Simulation summary

V_Si near the SiO2/4H-SiC(1-100) interface (1.1 Å into the 4H-SiC from interface 2, at a site bonded to 3 C + 1 O) was studied in HISS (remark: one site in one model; the defect moves or rebonds away from this site; includes a wider rearrangement of the stack; its rebonding leaves an atom further out short of a bond; a broken-symmetry spin state; the same calculation in HSE06 missed its lab check), where its spacing of the (q/q−1) and (q+1/q) charge transition levels, U_eff = ε(q/q−1) − ε(q+1/q), at q = 0 equals 0.56 eV and its spacing of the (q/q−1) and (q+1/q) charge transition levels, U_eff = ε(q/q−1) − ε(q+1/q), at q = -1 equals 0.06 eV.
interstitial O near the interface of amorphous HfO2 on amorphous SiO2 (3.4 Å into the amorphous HfO2 from interface 2, bonded to 2 O at charge +2, bonded to 4 Hf at charge -2) was studied in TASK (remark: one site in one model; not converged with the cell's size; its depth differs with its charge; the same calculation in HSE06 missed its lab check), where its spacing of the (q/q−1) and (q+1/q) charge transition levels, U_eff = ε(q/q−1) − ε(q+1/q), at q = +1 equals -1.00 eV.
a Ga vacancy near the interface of HfO2 on GaAs(110) (5.0 Å into the GaAs from interface 2, the lower (110) face of GaAs against HfO2, at a site bonded to 4 As) was studied in TASK (remark: one site in one model; a broken-symmetry spin state; the same calculation in HSE06 missed its lab check), where its spacing of the (q/q−1) and (q+1/q) charge transition levels, U_eff = ε(q/q−1) − ε(q+1/q), at q = -2 equals 0.34 eV.
extra O atom at an interstitial site near the amorphous Al2O3/amorphous InGaZnO4 interface (1.5 Å into the amorphous InGaZnO4 from interface 2, bonded to 1 Al + 1 O at charge 0, bonded to 1 Al + 2 In at charge -2) was studied in HISS (remark: one site in one model; includes a wider rearrangement of the stack; not converged with the cell's size; the same calculation in HSE06 missed its lab check), where its spacing of the (q/q−1) and (q+1/q) charge transition levels, U_eff = ε(q/q−1) − ε(q+1/q), at q = -1 equals -0.55 eV.
a near-interfacial In vacancy in the Al2O3/In0.5Ga0.5As(001) heterostructure (As-terminated substrate) (8.4 Å into the In0.5Ga0.5As from interface 2, the lower As-terminated (001) face of In0.5Ga0.5As against Al2O3, at a site bonded to 4 As) was studied in HISS (remark: one site in one model; the defect moves or rebonds away from this site; not converged with the cell's size; the same calculation in HSE06 missed its lab check), where its spacing of the (q/q−1) and (q+1/q) charge transition levels, U_eff = ε(q/q−1) − ε(q+1/q), at q = +2 equals -0.41 eV and its spacing of the (q/q−1) and (q+1/q) charge transition levels, U_eff = ε(q/q−1) − ε(q+1/q), at q = +1 equals 0.91 eV.
Within DD-PBE0, O interstitial in amorphous In-Ga-O (In:Ga = 2:1) (at a site where it rests at charge 0 as a peroxide ion, with O bonded to Ga at 2.14 Å, In at 2.24 Å, In at 2.44 Å, and O bonded to Ga at 2.05 Å, In at 2.23 Å, In at 2.40 Å, In at 2.63 Å) (remark: a learned potential made the glass; not checked against measurements, and a related check on crystals missed; a single hole may be bound too weakly; one site in one model; a lower form of another sort isn't counted) is found to have an effective electron correlation energy (U) of -0.45 eV.
an interstitial H atom near the interface of an Al2O3 layer on Ge(001) (6.8 Å into the Ge from interface 2, the lower (001) face of Ge against Al2O3, bonded to 2 Ge at charge +1, bonded to 1 Ge at charge -1) was studied in HISS (remark: one site in one model; not converged with the cell's size; the same calculation in HSE06 missed its lab check), where its spacing of the (q/q−1) and (q+1/q) charge transition levels, U_eff = ε(q/q−1) − ε(q+1/q), at q = 0 equals -0.08 eV.
Within DFT (r2SCAN), In on As's site near the interface of HfO2 on In-terminated InAs(001) (8.2 Å into the InAs from interface 1, the upper cation-terminated (001) face of InAs against HfO2, at a site bonded to 4 In) (remark: one site in one model; not converged with the cell's size; the same calculation in HSE06 missed its lab check) is found to have a spacing of the (q/q−1) and (q+1/q) charge transition levels, U_eff = ε(q/q−1) − ε(q+1/q), at q = +1 of 0.26 eV.
Within TASK, an As vacancy near the interface of Al2O3 on As-terminated GaAs(001) (0.7 Å into the GaAs from interface 1, the upper As-terminated (001) face of GaAs against Al2O3, at a site bonded to 2 Al + 2 Ga) (remark: one site in one model; includes a wider rearrangement of the stack; the defect moves or rebonds away from this site; the carrier is trapped on other atoms nearby; the same calculation in HSE06 missed its lab check) is found to have a spacing of the (q/q−1) and (q+1/q) charge transition levels, U_eff = ε(q/q−1) − ε(q+1/q), at q = -1 of 1.38 eV.
an Al vacancy near the pseudomorphic Al0.5Ga0.5N/GaN(0001) interface (6.0 Å into the Al0.5Ga0.5N from interface 2, the N face, (000-1), of GaN against Al0.5Ga0.5N, at a site bonded to 4 N) was studied in hybrid DFT (HSE06) (remark: one site in one model; the defect moves or rebonds away from this site; a broken-symmetry spin state; this method missed its lab check), where its spacing of the (q/q−1) and (q+1/q) charge transition levels, U_eff = ε(q/q−1) − ε(q+1/q), at q = +1 equals -0.13 eV.
interstitial H near the interface of SiO2 on Si(001) (0.4 Å into the amorphous SiO2 from interface 1, bonded to 1 O at charge +1, bonded to 1 Si at charge -1) was studied in HISS (remark: one site in one model; its rebonding leaves an atom further out short of a bond; the same calculation in HSE06 missed its lab check), where its spacing of the (q/q−1) and (q+1/q) charge transition levels, U_eff = ε(q/q−1) − ε(q+1/q), at q = 0 equals -0.09 eV.
Within DFT (r2SCAN), O interstitial in amorphous In-Zn-O (In:Zn = 5:1) (at a site where it rests at charge 0 as a peroxide ion, with O bonded to Zn at 2.02 Å, Zn at 2.04 Å, In at 2.26 Å, and O bonded to In at 2.14 Å, In at 2.15 Å) (remark: a learned potential made the glass; not checked against measurements, and a related check on crystals missed; a single hole may be bound too weakly; one site in one model; includes a lasting rearrangement of the glass; in a larger cell the conduction band may take its electrons) is found to have an effective electron correlation energy (U) of 0.77 eV.
indium substituting for hafnium near the interface of amorphous HfO2 on amorphous In3GaZn2O8 (0.0 Å into the amorphous In3GaZn2O8 from interface 1, at a site bonded to 6 O) was studied in DFT (r2SCAN) (remark: one site in one model; involves a charge at which the stack's own anions bond to each other; the same calculation in HSE06 missed its lab check), where its spacing of the (q/q−1) and (q+1/q) charge transition levels, U_eff = ε(q/q−1) − ε(q+1/q), at q = 0 equals -0.47 eV.
Within HISS, interstitial H near the interface of HfO2/SiO2 on Si0.75Ge0.25(001) strained to Si (0.0 Å into the Si0.75Ge0.25 from interface 1, the upper (001) face of Si0.75Ge0.25 against SiO2, bonded to 1 Ge + 1 Si at charge +1, bonded to 1 Si at charge -1) (remark: one site in one model; the same calculation in HSE06 missed its lab check) is found to have a spacing of the (q/q−1) and (q+1/q) charge transition levels, U_eff = ε(q/q−1) − ε(q+1/q), at q = 0 of 0.41 eV.
nitrogen substituting for oxygen near the interface of amorphous SiO2 on amorphous InGaZnO4 (0.8 Å into the amorphous InGaZnO4 from interface 1, at a site bonded to 1 Ga + 1 In + 1 Si) was studied in TASK (remark: one site in one model; includes a wider rearrangement of the stack; the same calculation in HSE06 missed its lab check), where its spacing of the (q/q−1) and (q+1/q) charge transition levels, U_eff = ε(q/q−1) − ε(q+1/q), at q = 0 equals 0.81 eV.
an interstitial H atom close to the interface of amorphous HfO2 with single-layer WS2 (6.0 Å into the amorphous HfO2 from interface 1, bonded to 1 O at charge +1, bonded to 2 Hf at charge -1) was studied in TASK (remark: one site in one model; not converged with the cell's size; its depth differs with its charge; the same calculation in HSE06 missed its lab check), where its spacing of the (q/q−1) and (q+1/q) charge transition levels, U_eff = ε(q/q−1) − ε(q+1/q), at q = 0 equals -3.99 eV.
an interstitial H atom near the interface of a HfO2 layer on Si(001) (0.1 Å into the amorphous HfO2 from interface 2, the lower (001) face of Si against HfO2, bonded to 1 O at charge +1, bonded to 1 H at charge -1) was studied in TASK (remark: one site in one model; its rebonding leaves an atom further out short of a bond; the defect moves or rebonds away from this site; its depth differs with its charge; the same calculation in HSE06 missed its lab check), where its spacing of the (q/q−1) and (q+1/q) charge transition levels, U_eff = ε(q/q−1) − ε(q+1/q), at q = 0 equals -0.80 eV.
Within HSE06+D3(BJ), W_Hf near the interface of monolayer WSe2 capped with amorphous HfO2 (2.7 Å into the amorphous HfO2 from interface 1, at a site bonded to 7 O) (remark: one site in one model; this method missed its lab check) is found to have a spacing of the (q/q−1) and (q+1/q) charge transition levels, U_eff = ε(q/q−1) − ε(q+1/q), at q = +1 of 0.81 eV.
Within DFT (r2SCAN), V_O near the interface of SiO2 on Si0.75Ge0.25(110), Si0.75Ge0.25 lattice-matched in plane to Si (2.6 Å into the amorphous SiO2 from interface 2, at a site bonded to 2 Si) (remark: one site in one model; the carrier is trapped on other atoms nearby; its rebonding leaves an atom further out short of a bond; the same calculation in HSE06 missed its lab check) is found to have a spacing of the (q/q−1) and (q+1/q) charge transition levels, U_eff = ε(q/q−1) − ε(q+1/q), at q = +1 of -1.22 eV.
O_i in a-InGaZnO4 (at a site where it rests at charge 0 as a peroxide ion, with O bonded to Ga at 1.87 Å, Zn at 2.24 Å, and O bonded to Zn at 2.02 Å, Zn at 2.17 Å, In at 2.31 Å) was studied in HSE06 (relaxed in HSE06) (remark: a learned potential made the glass; not checked against measurements, and a related check on crystals missed; one site in one model; includes a lasting rearrangement of the glass), where its effective electron correlation energy (U) equals -0.67 eV.
a Ga vacancy near the interface of Al2SiO5 on GaN(0001) (0.8 Å into the GaN from interface 1, the Ga face, (0001), of GaN against Al2SiO5, at a site bonded to 3 N + 1 O) was studied in HISS (remark: one site in one model; a broken-symmetry spin state; the same calculation in HSE06 missed its lab check), where its spacing of the (q/q−1) and (q+1/q) charge transition levels, U_eff = ε(q/q−1) − ε(q+1/q), at q = 0 equals 0.54 eV and its spacing of the (q/q−1) and (q+1/q) charge transition levels, U_eff = ε(q/q−1) − ε(q+1/q), at q = -1 equals 0.53 eV.
a near-interfacial O vacancy in the Al2O3/InP(001) heterostructure (In-terminated substrate) (0.1 Å into the amorphous Al2O3 from interface 1, the upper cation-terminated (001) face of InP against Al2O3, at a site bonded to 1 Al + 2 In) was studied in TASK (remark: one site in one model; includes a wider rearrangement of the stack; not converged with the cell's size; a lower structure may be missing; the same calculation in HSE06 missed its lab check), where its spacing of the (q/q−1) and (q+1/q) charge transition levels, U_eff = ε(q/q−1) − ε(q+1/q), at q = +1 equals -0.35 eV.
Within hybrid DFT (HSE06), a near-interfacial As vacancy in the Al2O3/InAs(001) heterostructure (In-terminated substrate) (8.2 Å into the InAs from interface 2, the lower cation-terminated (001) face of InAs against Al2O3, at a site bonded to 4 In) (remark: one site in one model; includes a wider rearrangement of the stack; a charge may be bound only by the small cell; this method missed its lab check) is found to have a spacing of the (q/q−1) and (q+1/q) charge transition levels, U_eff = ε(q/q−1) − ε(q+1/q), at q = -2 of 0.09 eV.
Within hybrid DFT (HSE06), V_O near the m-ZrO2(001)/a-SiO2 interface (0.8 Å into the monoclinic ZrO2 from interface 2, at a site bonded to 2 Zr) (remark: one site in one model; a lower electronic state wasn't relaxed; this method missed its lab check) is found to have a spacing of the (q/q−1) and (q+1/q) charge transition levels, U_eff = ε(q/q−1) − ε(q+1/q), at q = -1 of 0.52 eV.
Within hybrid DFT (HSE06), O interstitial in amorphous In-Ga-Zn-O (In:Ga:Zn = 1:3:2) (at a site where it rests at charge 0 as a peroxide ion, with O bonded to Ga at 1.88 Å, Zn at 2.05 Å, and O bonded to Zn at 2.13 Å, In at 2.21 Å) (remark: a learned potential made the glass; not checked against measurements, and a related check on crystals missed; a single hole may be bound too weakly; one site in one model; includes a lasting rearrangement of the glass) is found to have an effective electron correlation energy (U) of -0.89 eV.
Within hybrid DFT (HSE06), H interstitial in the interfacial region of HfO2 on In-terminated (001) InP (1.3 Å into the InP from interface 2, the lower cation-terminated (001) face of InP against HfO2, bonded to 1 O at charge +1, bonded to 1 Hf + 1 In at charge -1) (remark: one site in one model; its depth differs with its charge; this method missed its lab check) is found to have a spacing of the (q/q−1) and (q+1/q) charge transition levels, U_eff = ε(q/q−1) − ε(q+1/q), at q = 0 of -2.49 eV.
near-interface O interstitial in the o-Hf0.5Zr0.5O2(100)/a-SiO2 stack (1.2 Å into the amorphous SiO2 from interface 1, bonded to 1 O + 1 Si at charge +2, bonded to 1 Hf + 1 Si at charge -2) was studied in DFT (r2SCAN) (remark: one site in one model; not converged with the cell's size; the same calculation in HSE06 missed its lab check), where its spacing of the (q/q−1) and (q+1/q) charge transition levels, U_eff = ε(q/q−1) − ε(q+1/q), at q = -1 equals -0.46 eV.